Q: What does rev-vdW-DF2 give for Pd2Te2IBr3 (space group Pm)?
A: The E_form is -0.5 eV per atom.

Task: estimate the MACE-MPA-0+D3(BJ) (machine-learned potential) result for CaLa2ZrO6 (space group R3).
Answer: E_form -3.6 eV per atom

Task: estimate the rVV10 result for Pb2HgO2I2 (space group C2/m).
Answer: E_form -1.0 eV per atom

Q: What does LDA give for ScNi2P2 (space group P-3m1) (remark: doubtful: it includes the strain energy of another functional's geometry)?
A: The E_form is -1.0 eV per atom.